## Nb6Mo2WPt3 [No. 71]
r2SCAN results
remark: doubtful: the cell and its end members may not have kept one structure
energy of mixing from Nb2MoPt and Nb2WPt in the Fm-3m structure: -3.052 meV/atom

## Sn4PbGeSi2 [Cm]
BEEF-vdW results
density of states within about 0.2 eV of the Fermi level: 0.137 states/eV per atom

## MoVS4 [No. 187]
LDA results
calculated band gap: 0.00 eV

## TiPt2Se5Te [No. 8], at a pressure of 3 GPa
r2SCAN+D3(BJ) results
lattice constant a: 6.186 Å
lattice constant b: 10.87 Å
lattice constant c: 6.105 Å
density: 8.193 g/cm³
mean distance to the nearest neighbour: 2.496 Å
shortest distance from Te to its first shell of neighbours: 2.617 Å

## Pb6S5Se [No. 12]
HSE06 results
calculated band gap: 0.85 eV

## Nb2Ta [No. 12], under uniaxial strain of +1.5% in the [100] direction, other dimensions fixed
r2SCAN results
remark: without LO-TO splitting
top optical phonon: 187 cm-1

## K3Ga3SeS2Te3 [No. 1]
LDA results
density of states within about 0.4 eV of the Fermi level: 0.136 states/eV per atom

## Mg3Mn3Se4Te2 [No. 156], (0001) biaxial strain, ε∥ = +3%, ε⊥ = 0
LDA results
remark: not the ground state
largest spin moment on one atom: 4.852 μB